Computed values

Formula	Case	Method	Remark	Result
bare (100) face of TiN	reaction Ru(EtCp)2 → C14H17Ru* + H* (by C-H scission, on the surface's metal atoms; Ru(EtCp)2 = bis(ethylcyclopentadienyl)ruthenium) at a full inhibitor layer of dichlorodimethylsilane (bound by SiMe2Cl2 → SiC2H6Cl* + Cl*; 1.7 per nm²), less one molecule per cell,, 1.78 nm² periodic slab model	rev-vdW-DF2//r²SCAN+rVV10	not checked against measurements; its electronic state is in doubt; other bonds change too	energy of the adsorbed products relative to the separated reactants -0.04 eV
reaction CH3C(CH2)CH2* → tmm* + H* on Al-terminated RuAl(100)	tmm: trimethylenemethane	RPBE//rev-vdW-DF2	not checked against measurements	ΔE_rxn (species adsorbed separately) -0.03 eV
bare W(110) slab	reaction ZrCp(NMe2)3 → Zr(C5H5)(NMe2)2* + NMe2* (ZrCp(NMe2)3 = (cyclopentadienyl)tris(dimethylamido)zirconium), 1.13 nm² periodic slab model	RPBE//r²SCAN+rVV10	not checked against measurements	ΔE, separated reactants → adsorbed products, annealed surface -0.41 eV
decomposition of adsorbed Al(CH3)Br to adsorbed AlBr and adsorbed CH3 on the Mo(111) surface	-	RPBE//rev-vdW-DF2	this method puts whole depositions too far uphill	ΔE_rxn (species adsorbed separately) 0.00 eV
decomposition of adsorbed Rh(CO)2 to adsorbed Rh(CO) and adsorbed CO on the Rh(211) surface	-	r²SCAN+rVV10//rev-vdW-DF2	this method puts whole depositions too far uphill; the slab's lower magnetic state isn't used	ΔE_rxn (species adsorbed separately) -0.10 eV
CH3C(CH)CH3(ads) → CH3C(C)CH3(ads) + H(ads) on the Ru(0001) surface	-	r²SCAN+rVV10//rev-vdW-DF2	not checked against measurements	ΔE_rxn (species adsorbed separately) -0.55 eV
otherwise Cl-covered Si(001)-2×1	reaction H* + H* → H2(g) (recombinative desorption) at the two atoms of one dimer (Si-H and Si-H), 2.36 nm² cell	HSE06-D3(BJ)//r²SCAN+rVV10 with a CCSD(T) cluster correction	not checked against measurements	reaction energy to the separated products 2.25 eV; reaction energy to the adsorbed products, before desorption 2.17 eV; desorption energy E_des (gaseous product) 0.08 eV
CH2CH* → CH2* + CH* on Si-terminated IrSi(011) (lattice parameters b < a < c)	-	optB88-vdW//rev-vdW-DF2	not checked against measurements	ΔE_rxn (species adsorbed separately) 0.90 eV
dissociation of Mo(NH2)(HF)F3* into Mo(NH2)F3* and HF* on Mo/N-terminated β-Mo2N(001)	-	rev-vdW-DF2	this method puts whole depositions too far uphill	ΔE_rxn (species adsorbed separately) -0.09 eV
amorphous SiO2 surface with an OH density of 4.1 nm⁻²	reaction O-H* + HfCp2Me2 → O-Hf(C5H5)2Me* + CH4 (HfCp2Me2 = bis(cyclopentadienyl)dimethylhafnium) at a full inhibitor layer of acetic acid (bound by AcOH + OH* → C2H3O2* + H2O; 3.4 per nm²), 1.45 nm² periodic slab model	ωB97M-V//r²SCAN+rVV10	not checked against measurements; a spectator ligand has slipped on or left its metal; one patch of a glass that a learned potential made; the slab has a lower form	energy of the adsorbed products relative to the separated reactants -0.70 eV; net reaction energy with reactants and products at infinite separation -0.54 eV
a-Si3N4 surface bearing 4.3 NH2 groups and 4.3 NH groups per nm²	reaction RuO4 → RuO4* (in which the surface's Si-N bond parts) at a full inhibitor layer of HCOOH (bound by HCOOH + NH2* → CHO2* + NH3; 4.3 per nm²), less one molecule per cell,, 1.16 nm² periodic slab model	rev-vdW-DF2//r²SCAN+rVV10	not checked against measurements; its edge-sharing tetrahedra may be unusually reactive; one patch of a glass that a learned potential made; other bonds change too; the slab has a lower form	energy of the adsorbed products relative to the separated reactants 0.63 eV
bare Cu(111)	reaction H2 → H* + H*, 0.88 nm² cell	rev-vdW-DF2//r²SCAN+rVV10	not checked against measurements	ΔE, separated reactants → adsorbed products, annealed surface -0.38 eV
amorphous hydrogenated silicon carbonitride (a-SiCN:H) containing 39 at.% hydrogen (Si36N22C28H54 model)	reaction Si-H + HF → Si-F + H2 of one molecule with one Si-H bond, Si–H 1.5 Å, one bond taken as typical, target Si bearing 1 H, 1 N and 2 C, outgoing H linked to 1 Si	PBE0-D3(BJ) on r²SCAN+rVV10 geometries	the same calculation in r2SCAN+rVV10 missed its lab check on reaction energies; the glass is a bond-switching model	reaction energy (relative to the gas-phase molecule and pristine glass, by-product in the gas phase, negative if exothermic) -1.34 eV
cyclo[CH(SiCl2)CHCHCHCH]* + * → cyclo[CH(SiCl)CHCHCHCH]* + Cl* on CoSi(100) (Co/Si-terminated)	-	r²SCAN+rVV10//rev-vdW-DF2	not checked against measurements; the slab's lower magnetic state isn't used	ΔE_rxn (species adsorbed separately) -0.10 eV
step SiH4* + Cl* → SiH3* + HCl* on the Ni-terminated δ-Ni2Si(100) surface (axis setting b < a < c)	-	r²SCAN+rVV10//rev-vdW-DF2	not checked against measurements	ΔE_rxn (species adsorbed separately) 0.63 eV
iodine loss from adsorbed SiI3 (SiI3* → SiI2* + I*) on the Si/Ti-terminated C54-TiSi2(131) slab with bulk axes a < b < c	-	RPBE//rev-vdW-DF2	not checked against measurements	ΔE_rxn (species adsorbed separately) -0.53 eV